Computed values

cubic Sc-Co-In compound ScCo2In in Fm-3m, No. 225; r²SCAN; density 7.918 g/cm³; mean distance to the nearest neighbour 2.664 Å; lattice constant a 6.152 Å; mean distance from the Sc site to its 8 nearest neighbours 2.664 Å
cubic platinum aluminum gallium germanide Pt4AlGa3Ge4 in P-43m, No. 215, uniaxial strain ε = +2% along [001]; r²SCAN; density 10.25 g/cm³; mean distance to the nearest neighbour 2.570 Å; shortest distance from Al to its first shell of neighbours 2.546 Å; longest distance from Al to its first shell of neighbours 2.546 Å; mean transverse strain -0.885 %
cubic niobium nickel germanide NbNiGe in F-43m, No. 216; r²SCAN; density 7.981 g/cm³; mean distance to the nearest neighbour 2.474 Å; lattice constant a 5.715 Å; mean distance from the Ge site to its 4 nearest neighbours 2.474 Å
tetragonal ZnCdSi2Sb4 in I-4, No. 82; HSE06; density 5.177 g/cm³; mean distance to the nearest neighbour 2.623 Å; lattice constant a 6.206 Å; lattice constant c 12.01 Å; mean distance from Sb to its 4 nearest neighbours 2.661 Å
scheelite WCaO4; HSE06; density 6.054 g/cm³; mean distance to the nearest neighbour 1.892 Å; lattice constant a 5.263 Å; lattice constant c 11.40 Å; mean distance from the Ca site to its 8 nearest neighbours 2.472 Å [experiment: density 6.1 g/cm³ (scheelite, specific gravity), a = 5.249, c = 11.374 Å (scheelite)]
Lu2CuAu in Fm-3m; PBEsol; density 12.71 g/cm³; mean distance to the nearest neighbour 2.958 Å; lattice constant a 6.832 Å; mean distance from the Lu site to its 8 nearest neighbours 2.958 Å
tetragonal Mg-Y-Zn compound Mg2YZn4 in I4/mmm, No. 139; r²SCAN; density 5.205 g/cm³; mean distance to the nearest neighbour 2.676 Å; lattice constant a 6.801 Å; lattice constant c 5.505 Å; mean distance from the Y site to its 20 nearest neighbours 3.385 Å
tetragonal ZnAgPO4 in I-4, No. 82; r²SCAN; density 4.701 g/cm³; mean distance to the nearest neighbour 1.721 Å; lattice constant a 4.894 Å; lattice constant c 7.911 Å; mean distance from the P site to its 4 nearest neighbours 1.543 Å
monoclinic beryllium manganese selenide BeMn3Se4 in Cm, No. 8; PBEsol; density 4.789 g/cm³; mean distance to the nearest neighbour 2.358 Å; lattice constant a 6.526 Å; lattice constant b 3.884 Å; lattice constant c 13.40 Å; β of the conventional cell 90.15 °
rhombohedral lithium ruthenium bromide LiRuBr6 in R-3, No. 148; r²SCAN (remark: not the ground state); density 4.543 g/cm³; mean distance to the nearest neighbour 2.507 Å; lattice constant a 6.497 Å; lattice constant c 17.62 Å; mean distance from the Br site to its 2 nearest neighbours 2.609 Å
rhombohedral Cd5S2Te3 in R3m, No. 160; r²SCAN; density 5.390 g/cm³; mean distance to the nearest neighbour 2.662 Å; lattice constant a 4.442 Å; lattice constant c 54.58 Å; mean distance from the Cd site to its 4 nearest neighbours 2.728 Å
zincblende MgTe, uniaxial strain ε = +2% along [110]; r²SCAN; density 3.718 g/cm³; mean distance to the nearest neighbour 2.799 Å; shortest distance from Te to its first shell of neighbours 2.799 Å; longest distance from Te to its first shell of neighbours 2.809 Å; mean transverse strain -0.671 % [experiment: unstrained MgTe (wurtzite, P63mc): density 3.85 g/cm³]
tetragonal In2BSb3 in I-4m2, No. 119; PBEsol; density 5.905 g/cm³; mean distance to the nearest neighbour 2.592 Å; lattice constant a 4.239 Å; lattice constant c 18.96 Å; mean distance from the B site to its 4 nearest neighbours 2.425 Å
tetragonal Hf-Ti-Ag compound HfTiAg in P4/nmm, No. 129; r²SCAN; density 9.875 g/cm³; mean distance to the nearest neighbour 2.890 Å; lattice constant a 3.112 Å; lattice constant c 11.61 Å; mean distance from the Ag site to its 13 nearest neighbours 3.036 Å
SrZn4Pd in P-6m2; r²SCAN; density 6.890 g/cm³; mean distance to the nearest neighbour 2.728 Å; lattice constant a 5.460 Å; lattice constant c 4.253 Å; mean distance from Zn to its 6 nearest neighbours 2.665 Å; mean distance from Pd to its 6 nearest neighbours 2.641 Å
monoclinic Br in P21/c, No. 14; rVV10; density 4.230 g/cm³; mean distance to the nearest neighbour 2.450 Å; lattice constant a 4.122 Å; lattice constant b 4.152 Å; lattice constant c 8.220 Å; β of the conventional cell 116.9 ° [experiment: Br2 (solid, Cmce): density 4.05 g/cm³]
CaZnAg4 in F-43m; r²SCAN; density 7.492 g/cm³; mean distance to the nearest neighbour 2.914 Å; lattice constant a 7.808 Å; mean distance from the Zn site to its 16 nearest neighbours 3.272 Å
cubic radium titanium oxide RaTiO3 in Pm-3m, No. 221; r²SCAN; density 8.044 g/cm³; mean distance to the nearest neighbour 2.193 Å; lattice constant a 4.050 Å; mean distance from the Ti site to its 6 nearest neighbours 2.025 Å
tetragonal hafnium zirconium silicide HfZrSi in P4/nmm, No. 129; r²SCAN; density 8.606 g/cm³; mean distance to the nearest neighbour 2.740 Å; lattice constant a 3.895 Å; lattice constant c 7.574 Å; mean distance from the Zr site to its 8 nearest neighbours 2.805 Å
cubic scandium gold tin germanide Sc4Au4Sn3Ge in P-43m, No. 215; r²SCAN; density 8.806 g/cm³; mean distance to the nearest neighbour 2.757 Å; lattice constant a 6.410 Å; mean distance from Sn to its 4 nearest neighbours 2.795 Å; mean distance from Ge to its 4 nearest neighbours 2.718 Å
TiRhSi in Pnma; r²SCAN; density 6.899 g/cm³; mean distance to the nearest neighbour 2.479 Å; lattice constant a 6.260 Å; lattice constant b 3.807 Å; lattice constant c 7.226 Å; mean distance from the Rh site to its 12 nearest neighbours 2.718 Å
ThOHI in R-3m; r2SCAN+D3(BJ); density 7.865 g/cm³; mean distance to the nearest neighbour 2.534 Å; lattice constant a 3.992 Å; lattice constant c 34.50 Å; mean distance from the I site to its 7 nearest neighbours 3.263 Å
tetragonal MnCa2O2Cl2 in I4/mmm, No. 139; r2SCAN+rVV10; density 3.396 g/cm³; mean distance to the nearest neighbour 2.344 Å; lattice constant a 4.031 Å; lattice constant c 14.32 Å; mean distance from the Ca site to its 4 nearest neighbours 2.521 Å
monoclinic silver sodium hydride Ag2Na3H5 in C2/m, No. 12; r²SCAN; density 2.880 g/cm³; mean distance to the nearest neighbour 1.997 Å; lattice constant b 3.200 Å; β of the conventional cell 103.8 °; mean distance from the Ag site to its 7 nearest neighbours 2.375 Å
tetragonal AlBiPAs in P-4m2, No. 115; r²SCAN; density 5.164 g/cm³; mean distance to the nearest neighbour 2.526 Å; lattice constant a 4.152 Å; lattice constant c 12.76 Å; mean distance from the Bi site to its 4 nearest neighbours 2.824 Å
dreyerite (VBiO4); r²SCAN; density 6.240 g/cm³; mean distance to the nearest neighbour 1.830 Å; lattice constant a 7.309 Å; lattice constant c 6.454 Å; mean distance from Bi to its 8 nearest neighbours 2.449 Å [experiment: density 6.25 g/cm³ (dreyerite, X-ray), a = 7.303 Å (dreyerite, zircon type, single crystal, X-ray diffraction)]
cubic LiRbSeO4 in F-43m, No. 216; HSE06; density 2.952 g/cm³; mean distance to the nearest neighbour 1.915 Å; lattice constant a 8.091 Å; mean distance from the Rb site to its 16 nearest neighbours 3.409 Å
tetragonal barium calcium sulfide Ba3CaS4 in P4/mmm, No. 123; r²SCAN; density 3.889 g/cm³; mean distance to the nearest neighbour 3.021 Å; lattice constant a 4.453 Å; lattice constant c 12.49 Å; mean distance from the S site to its 6 nearest neighbours 3.141 Å
AgAlS2 in P-4m2; r²SCAN; density 3.898 g/cm³; mean distance to the nearest neighbour 2.344 Å; lattice constant a 3.730 Å; lattice constant c 6.092 Å; mean distance from the Al site to its 4 nearest neighbours 2.273 Å [experiment: AgAlS2 (chalcopyrite, I-42d): density 3.94 g/cm³]
HfZrGe in P4/nmm; r²SCAN; density 9.517 g/cm³; mean distance to the nearest neighbour 2.810 Å; lattice constant a 3.958 Å; lattice constant c 7.627 Å; mean distance from the Ge site to its 9 nearest neighbours 2.865 Å
L12 HfPt3 in Pm-3m; r²SCAN; density 19.71 g/cm³; mean distance to the nearest neighbour 2.833 Å; lattice constant a 4.007 Å; mean distance from the Hf site to its 12 nearest neighbours 2.833 Å
tetragonal Ca-La-Mg compound CaLa2Mg in P4/mmm, No. 123; PBEsol; density 4.230 g/cm³; mean distance to the nearest neighbour 3.446 Å; lattice constant a 3.996 Å; lattice constant c 8.412 Å; mean distance from the Mg site to its 8 nearest neighbours 3.364 Å